First-principles data

Ga vacancy near the Al2O3/In0.5Ga0.5As(110) interface, 9.1 Å into the In0.5Ga0.5As from interface 2, the lower (110) face of In0.5Ga0.5As against Al2O3, at a site bonded to 4 As / r2SCAN meta-GGA (remark: one site in one model; one charge is only metastable; the same calculation in HSE06 missed its lab check) / (-2/-3) charge transition level above the VBM of In0.5Ga0.5As: 0.35 eV